First-principles data

According to r2SCAN+rVV10, a single Ir adatom at a B-type step on Ir(111) with Mg in every other edge site (remark: this method missed its lab check on metal adatoms; the program warned about an electronic state; the added element's arrangement is assumed; one such structure, met by chance) has an adsorption energy from the free atom, once it has entered or rearranged the surface of -7.498 eV.
According to scalar-relativistic LDA, a two-atom system of uncharged Na and Ta in free space (lowest electronic state found, relative to the separate atoms) (remark: not checked against measurements; lacks spin-orbit coupling, which matters here) has an interaction energy (2.6 Å apart) of -1.043 eV.
At the r2SCAN+rVV10 level, the reaction SiCl2(g) → SiCl2* (addition to dangling bonds; the Si atom bridges the two sites) at the two atoms of one dimer (bare Ge and bare Ge) on clean Ge(001)-2x1 (2.56 nm² cell) shows a zero-point correction to the reaction energy (from the separated reactants to the product) of 0.06 eV.
According to scalar-relativistic LDA, a two-atom system of uncharged Cs and Hf in free space (lowest electronic state found, spin-unrestricted) (remark: unlike r2SCAN's) has a net number of unpaired spins (0.5 Å apart) of 3, a net number of unpaired spins (1.3 Å apart) of 1 and a net number of unpaired spins (1.4 Å apart) of 3.
According to DFT (PBEsol), interstitial He at the 1/2⟨111⟩ edge dislocation in W in Im-3m (Burgers vector 1/2⟨111⟩, line along ⟨112⟩, glide plane (110), one defect per 7.7 Å of line) has a distance from He to its nearest atom (at the core) of 1.74 Å, a Löwdin charge of He (at the core) of 0.19 e, a distance of its best site from the core's centre of 1.5 Å and an excess Voronoi volume of its best site in the clean core of 7.4 %.
At the HSE06 hybrid DFT level, a Si dangling bond (backed by two Si and one O) near the interface of SiO2 on Si(001) (model 3) (0.8 Å into the Si from interface 2) (remark: one site in one model; one charge is only metastable; this method failed its lab check) shows a transition level above valence band of Si (0/-1) of 1.30 eV.
According to r2SCAN molecular dynamics, one impact of a neutral 5 eV H atom on F-Si(100)(2×1) with one Si-F bond on each dimer atom (incident along the normal, on a line that passes 1.31 Å from Si 2.5 Å below the top and 0.63 Å from Si 3.9 Å below the top, slab at 0 K, depths below the host's highest atom, negative above it) (remark: one trajectory, not a mean) has a depth of the projectile (at 12.5 fs) of 0.30 Å, a depth of the projectile (at 14.4 fs) of 0.93 Å, a depth of the projectile (at 21.9 fs) of 2.87 Å, a depth of the projectile (at 30.6 fs) of 0.56 Å, a depth of the projectile (at 37.3 fs) of -1.31 Å and a depth of the projectile (at 46.4 fs) of -3.82 Å.
At the transition-state theory with Eckart tunneling on PBE0-D3(BJ)//ωB97X-D3(BJ) level, the gas-phase reaction TaBr₅ + HI → TaBr₄I + HBr (remark: the same calculation in ωB97M-V missed its lab check on rates) shows a log10 of the rate constant in cm³ molecule⁻¹ s⁻¹ (100 °C, high-pressure limit) of -15.1, a log10 of the rate constant in cm³ molecule⁻¹ s⁻¹ (200 °C, high-pressure limit) of -14.7, a log10 of the rate constant in cm³ molecule⁻¹ s⁻¹ (300 °C, high-pressure limit) of -14.4 and a log10 of the rate constant in cm³ molecule⁻¹ s⁻¹ (400 °C, high-pressure limit) of -14.2.
According to ωB97M-V//ωB97X-D3(BJ), gaseous OsH2 (name: osmium dihydride) (remark: the singlet is spin-contaminated, so the true gap is probably about twice this) has an electronic energy of the singlet relative to the triplet of 0.34 eV.
At the r2SCAN meta-GGA level, an O atom (bonded to 3 In and 1 Zn; 3.03 Å from the defect) at an O vacancy holding one H (charge +1; as H on metal; the missing O was bonded to 2 In, 1 Ga and 1 Zn; nearest metals Ga at 1.9 Å, In at 2.4 Å, In at 2.5 Å, Zn at 2.6 Å and In at 3.4 Å) in In-Ga-Zn oxide (amorphous, 3:1:1 metal atomic ratio) (remark: not checked against measurements; a learned potential made the glass; without the cell's charged background, about 0.2 eV higher per unit of positive charge; with the core hole its sign may differ) shows an initial-state O 1s binding-energy shift (relative to its element's mean in the defect-free film) of 0.15 eV and an initial-state O 1s binding-energy shift (relative to the same atom without the defect) of 0.13 eV.
At the RPBE//rev-vdW-DF2 level, Al(N(CH3)2)(acac) adsorbed on Al/Ir-terminated IrAl(110) (acac: acetylacetonate) (remark: the same calculation in rev-vdW-DF2 missed its lab check) shows a formation energy (against Al(s), CH4(g), H2O(g), NH3(g) and H2(g)) of 5.41 eV.
At the HSE06 hybrid DFT level, O-vacancy defect near the interface of an amorphous HfO₂ film on amorphous InGaZn₄O₇ (0.6 Å into the amorphous InGaZn4O7 from interface 1, at a site bonded to 1 Ga + 1 Hf + 1 Zn) (remark: one site in one model; a nearby site is lower; a lower state of another sort isn't counted; includes a wider rearrangement of the stack; not converged with the cell's size; a lower structure may be missing; this method missed its lab check) shows an effective correlation energy U (charge +1) of -0.91 eV.
According to r2SCAN-D4/SMD//B3LYP-D4, the aqueous-phase reaction of H2O with Si(SiH₃)F₂-SiH₃ (Si cluster model) that breaks the Si-Si bond (3 further explicit waters, in pure water, associative path) (remark: this method missed its lab check) has a Gibbs energy barrier at 25 °C (largest rise from the reactants or any minimum reached first) of 71.2 kJ/mol and a log10 of the Eyring rate per bond in s⁻¹ (25 °C, in pure water) of 0.3.
At the r2SCAN+rVV10 level, the Cu(111) surface carrying 4.6 adsorbed bromine atoms per nm², with no termination before adsorption (0.66 nm² cell) (remark: from a provisional projection) shows a mean Br-Cu ICOHP (added Br bonded to 3 Cu, in an hcp hollow) of -1.16 eV and a mean Br-Cu bond order ICOBI (added Br bonded to 3 Cu, in an hcp hollow) of 0.17.
According to B2GP-PLYP-D3(BJ)//ωB97X-D3(BJ), the gas-phase dissociation CoMe(CO)4 → CoMe(CO)3 + CO (remark: not checked against measurements; a ground state's spin is unsure) has a bond dissociation energy at 0 K of 1.75 eV.
At the PW6B95-D3(BJ)//ωB97X-D3(BJ) level, the gas-phase reaction HF + cyclo[OSiH2OSiH2OSiH2OSiH2] → HOSiH2OSiH2OSiH2OSiH2F (second reactant: a molecular model of a siloxane ring of four Si; surface modeled: silica) (remark: not checked against measurements) shows a reaction enthalpy at 298 K of -41.7 kJ/mol.